Calculated properties

We ran DFT (PBEsol) on an isolated Co adatom on Ta(110) with 25% Au in the top layer (remark: the same calculation in r2SCAN+rVV10 missed its lab check on metal adatoms; the added element's arrangement is assumed) and found that its adatom binding energy relative to the free atom (negative = bound) is -5.174 eV.

When Si_1 on Mo(211) is calculated with DFT (PBEsol) (remark: not checked against measurements), the adatom binding energy relative to the free atom (negative = bound) is -6.501 eV.

We ran DFT (PBEsol) on a Ge adatom on bare GaAs(110) (remark: not checked against measurements) and found that its adatom binding energy relative to the free atom (negative = bound) is -3.000 eV.

When a single Zr adatom on monolayer 1T-ZrS2 is calculated with rev-vdW-DF2 (remark: the same calculation in r2SCAN+rVV10 missed its lab check on metal adatoms), the adatom binding energy relative to the free atom (negative = bound) is -6.031 eV.